DFT results

gallium monoarsenide (GaAs) (F-43m), Ga on the As sublattice at the Ga-terminated core of the 60° perfect dislocation, Burgers vector 1/2⟨110⟩, line along ⟨110⟩, glide plane (111), core structure: glide set, with a 5/7 ring and a single period, one defect per 16.0 Å of line
functional: r²SCAN
remark: this method missed its lab check in Si; includes the potential of a charged line, which depends on the cell
defect–dislocation binding energy at midgap E_F, q = -2 at the core and q = -1 in the bulk, positive for attraction: 1.09 eV
E_b to the dislocation (q = -1, E_b > 0 attractive): 0.93 eV
E_b to the dislocation (q = -2, E_b > 0 attractive): 1.14 eV

Si (Fd-3m), interstitial Zr at the perfect 60° dislocation, Burgers vector 1/2⟨110⟩, line along ⟨110⟩, glide plane (111), core structure: glide set, with a 5/7 ring and its core atoms paired along the line, one defect per 15.4 Å of line
functional: HSE06 on r2SCAN geometries
remark: the same calculation in r2SCAN missed its lab check
E_b to the dislocation (E_b > 0 attractive), E_F − E_VBM = 0.23 eV: 1.42 eV
E_b to the dislocation (E_b > 0 attractive), E_F − E_VBM = 0.73 eV: 1.56 eV